{"compound": "4H-silicon carbide", "system": "interstitial lithium atom (Li_{i})", "method": "DFT-HSE06", "donor ionization energy (0/1+) [eV]": 0.05}
{"compound": "indium gallium zinc oxide (ZnInGaO4)", "space_group": "R3m", "system": "lanthanum dopant on a zinc site (LaZn)", "method": "r2SCAN with HSE06 band edges", "remark": "further charges may be stable", "donor ionization energy (0/1+) [eV]": 0.03}